Y2PtCu4Ga3 (P-4m2, No. 115), La substitutional on Y, on 1 of 8 sublattice sites by r²SCAN => density of states within about 0.4 eV of the Fermi energy 0.493 states/eV per atom